{"compound": "WTe2", "system": "Mo substituting for W in a sheet, 1 in 12", "method": "PBEsol", "valence band maximum below the vacuum level [eV]": 4.78}
{"compound": "GeSiO4(100)", "space_group": "Pmn2_1", "system": "8.4 Å thin film", "method": "rev-vdW-DF2", "valence band maximum below the vacuum level [eV]": 7.12}
{"compound": "ScAlN2", "space_group": "P3m1", "system": "(11-20) surface, 8.3 Å film", "method": "PBE", "valence band maximum below the vacuum level [eV]": 4.05}
{"compound": "alpha-gallium oxide(0001)", "system": "4.5 Å thin film", "method": "PBE+D3", "valence band maximum below the vacuum level [eV]": 6.17}
{"compound": "3C-SiC", "space_group": "F-43m", "system": "(110) surface, 7.7 Å film, hydrogen-capped", "method": "PBE", "valence band maximum below the vacuum level [eV]": 5.13}
{"compound": "BiSb3Se2Te4", "system": "neutral Se vacancy (next to 2 Bi and 4 Sb) in a sheet, 20-atom cell", "method": "r2SCAN", "valence band maximum below the vacuum level [eV]": 4.46}
{"compound": "MoSeTe", "space_group": "P6_3mc", "system": "two-dimensional (2D) nanosheet, 2-layer", "method": "LDA", "remark": "doubtful", "valence band maximum below the vacuum level [eV]": 4.48}
{"compound": "Ga4Te2SeS", "system": "two-dimensional (2D) nanosheet", "method": "PBE+D3", "remark": "doubtful", "valence band maximum below the vacuum level [eV]": 5.50}
{"compound": "SnSiO4(010)", "space_group": "Cmmm", "system": "13.0 Å thin film", "method": "PBEsol", "valence band maximum below the vacuum level [eV]": 7.33}
{"compound": "baddeleyite-type TaNO(001)", "system": "10.2 Å thin film", "method": "PBEsol", "valence band maximum below the vacuum level [eV]": 6.96}
{"compound": "BiSbSeTe2", "space_group": "R3m", "system": "two-dimensional (2D) nanosheet, 2-layer", "method": "LDA", "remark": "doubtful", "valence band maximum below the vacuum level [eV]": 5.23}
{"compound": "HZO (HfZrO4)", "space_group": "P2_1/m", "system": "(010) surface plane, 5.4 Å thin film", "method": "PBEsol", "valence band maximum below the vacuum level [eV]": 5.84}
{"compound": "AlGaP2(11-20)", "space_group": "R3m", "system": "7.8 Å thin film", "method": "r2SCAN", "valence band maximum below the vacuum level [eV]": 5.85}
{"compound": "chalcopyrite zinc tin antimonide(110)", "system": "4.4 Å thin film", "method": "PBE+D3", "valence band maximum below the vacuum level [eV]": 4.70}
{"compound": "BN", "space_group": "Fmm2", "system": "sheet, 1 layer", "method": "r²SCAN+rVV10", "valence band maximum below the vacuum level [eV]": 6.05}
{"compound": "YSc2In2N5", "space_group": "Imm2", "system": "(010) surface, 4.6 Å film", "method": "PBE", "valence band maximum below the vacuum level [eV]": 3.71}
{"compound": "altaite (lead telluride)", "system": "(110) surface plane, 13.9 Å thin film", "method": "PBE", "valence band maximum below the vacuum level [eV]": 4.78, "lab value": "PbTe (Fm-3m): ionisation energy 5 eV (sum of gap and electron affinity)"}
{"compound": "BiSbTe3", "space_group": "R3m", "system": "two-dimensional (2D) nanosheet, 2-layer", "method": "PBE+D3", "remark": "doubtful", "valence band maximum below the vacuum level [eV]": 4.77}
{"compound": "γ-Y2Si2O7", "space_group": "P21/c", "system": "(010) surface, 16.2 Å film", "method": "HSE06@PBE", "valence band maximum below the vacuum level [eV]": 7.88}
{"compound": "AlGaNAs(11-20)", "space_group": "P3m1", "system": "7.0 Å thin film", "method": "PBE", "valence band maximum below the vacuum level [eV]": 4.89}
{"compound": "magnesium metasilicate (MgSiO3)", "space_group": "C2/m", "system": "(100) surface plane, 20.7 Å thin film", "method": "PBEsol", "valence band maximum below the vacuum level [eV]": 6.56}
{"compound": "rhombohedral chromium(III) chloride", "system": "two-dimensional (2D) nanosheet, 2-layer", "method": "HSE06", "valence band maximum below the vacuum level [eV]": 8.27}
{"compound": "Al2TeSe", "space_group": "R3m", "system": "two-dimensional (2D) nanosheet, 2-layer", "method": "PBE+D3(BJ)", "remark": "doubtful", "valence band maximum below the vacuum level [eV]": 5.08}
{"compound": "GaInSb2(100)", "space_group": "Pmn2_1", "system": "8.9 Å thin film", "method": "PBE+D3", "valence band maximum below the vacuum level [eV]": 4.70}
{"compound": "SnSiGe2", "space_group": "C2/m", "system": "(100) surface, 13.7 Å film, hydrogen-capped", "method": "LDA", "valence band maximum below the vacuum level [eV]": 4.39}
{"compound": "tetragonal strontium hafnate(100)", "system": "5.8 Å thin film", "method": "PBE", "valence band maximum below the vacuum level [eV]": 5.30}
{"compound": "InGaZnO4", "space_group": "R3m", "system": "(11-20) surface, 8.3 Å film", "method": "PBEsol", "valence band maximum below the vacuum level [eV]": 6.11}
{"compound": "Al2PAs(11-20)", "space_group": "R3m", "system": "11.8 Å thin film", "method": "rSCAN", "valence band maximum below the vacuum level [eV]": 5.83}
{"compound": "AuInSeTe", "space_group": "R3m", "system": "(11-20) surface, 4.5 Å film", "method": "rev-vdW-DF2", "valence band maximum below the vacuum level [eV]": 5.69}
{"compound": "AgO4I(100)", "space_group": "I-42m", "system": "7.8 Å thin film", "method": "HSE06", "valence band maximum below the vacuum level [eV]": 7.43}
{"compound": "Bi3SbSe2Te4", "system": "sheet", "method": "PBE", "remark": "doubtful", "valence band maximum below the vacuum level [eV]": 5.03}
{"compound": "GaAlSe2", "system": "two-dimensional (2D) nanosheet", "method": "LAK", "remark": "doubtful", "valence band maximum below the vacuum level [eV]": 6.11}